[DFT-HSE06] monoclinic zirconia in P21/c, iridium substituting for zirconium, charge 0, spin 1/2, about C1 symmetry, nucleus: Zr with 7 O at 2.05 to 2.26 Å, 3.2 Å from the atom with the most spin (remark: hardly checked against measurements for such a metal; the isotropic part is numerically unsure by about 3 MHz; the isotropic part lacks core polarization): isotropic ⁹¹Zr hyperfine coupling a = -16.0 MHz